First-principles data

- Si(111) with a single hydrogen atom chemisorbed on each first-layer silicon atom, etch step (*Si)SiH(OH)2 + HCl(g) → *SiH + SiHCl(OH)2(g) (HCl breaking the last Si-Si back bond), A$_{cell}$ = 1.15 nm²: transition-state theory on rev-vdW-DF2//r²SCAN+rVV10 (remark: r2SCAN+rVV10 missed its lab check on barriers) log10 of the rate of crossing the barrier in s⁻¹ (from the gas at 1 Torr, per free site, 25 °C) -12.7, log10 of the rate of crossing the barrier in s⁻¹ (from the gas at 1 Torr, per free site, 250 °C) -6.4, log10 of the rate of crossing the barrier in s⁻¹ (from the gas at 1 Torr, per free site, 600 °C) -3.0, log10 of the rate constant of crossing the barrier in s⁻¹ (from the adsorbed state, 25 °C) -7.5, log10 of the rate constant of crossing the barrier in s⁻¹ (from the adsorbed state, 250 °C) 0.5, log10 of the rate constant of crossing the barrier in s⁻¹ (from the adsorbed state, 600 °C) 4.8
- hydroxylated α-cristobalite SiO$_{2}$(101) surface with a single-silanol density of 4.9 OH/nm², etch step (*O)3SiF + HF(g) → (*O)2SiF2 + *OH (HF breaking the Si-O back bond), 1.63 nm² slab cell: transition-state theory on r²SCAN+rVV10 (remark: this method missed its lab check on barriers) log10 of the rate of crossing the barrier in s⁻¹ (from the gas at 1 Torr, per free site, 250 °C) -5.5, log10 of the rate of crossing the barrier in s⁻¹ (from the gas at 1 Torr, per free site, 600 °C) -2.3, log10 of the rate constant of crossing the barrier in s⁻¹ (from the adsorbed state, 25 °C) -12.3, log10 of the rate constant of crossing the barrier in s⁻¹ (from the adsorbed state, 250 °C) -1.8, log10 of the rate constant of crossing the barrier in s⁻¹ (from the adsorbed state, 600 °C) 3.8